First-principles data

Stillinger-Weber (force field) run on Cd4S4SeZn (R3m) finished: incompressibility = 64 GPa
MACE-MPA-0 (machine-learned potential) run on Cd3Mg5S4Se4 (P3m1) finished: incompressibility = 48 GPa
DFT-PBEsol run on SrCF (C2/m) finished: incompressibility = 57 GPa
MACE-MPA-0 (machine-learned potential) run on Al2NiRh (Fm-3m) finished: incompressibility = 181 GPa
DFT-HSE06 run on As2CuK4Rb (R-3m), in the unit cell of RbK4CuSb2 (remark: doubtful: the differences between the cells may be largely numerical noise or rounding) finished: incompressibility = 6 GPa
DFT-PBEsol run on CsGeSbCl6 (P312), on the lattice of CsGeSbBr6 (remark: doubtful: it relaxed to a cell whose proportions differ from the given one's by over 8%) finished: incompressibility = 7 GPa
DFT-PBEsol run on AsBiRb2Sn2 (P3m1), in the unit cell of Rb2Sn2SbBi finished: incompressibility = 17 GPa
DFT-PBEsol run on Ir4N (Pm-3m) (remark: doubtful: two programs disagree under PBEsol) finished: incompressibility = 340 GPa
DFT-HSE06 run on InNiPd2 (P4/mmm), in the unit cell of Pd2AuIn finished: incompressibility = 92 GPa
Stillinger-Weber (force field) run on Cd3Se5Zn2 (I-4m2) finished: incompressibility = 58 GPa
DFT-PBEsol run on LiSbSe2 (R-3m), on the lattice of InSbSe2 finished: incompressibility = 19 GPa
MACE-MPA-0 (machine-learned potential) run on CoPd2PtTe6 (R-3) finished: incompressibility = 67 GPa
DFT-HSE06 run on Nb2TaVGe2 (Immm) finished: incompressibility = 196 GPa
DFT-HSE06 run on Nb3Ta2Mo2 (R-3m) finished: incompressibility = 213 GPa
PET-OMat-S (machine-learned potential) run on Pd3Pt3Al8 (P2/m) finished: incompressibility = 99 GPa
DFT-HSE06 run on cubic perovskite AgO3Ta, in the unit cell of KTaO3 finished: incompressibility = 206 GPa